| Compound | Case | Theory | Remark | Magnetic moment of the Co solute [Bohr magnetons] |
|---|---|---|---|---|
| Σ3 (111) symmetric tilt grain boundary about the [1-10] axis in CsCl-type NiAl, with Co substituting for Ni | 7.04 solute atoms/nm² | DFT-r2SCAN | the functionals differ on the solute's moment | 0.88 |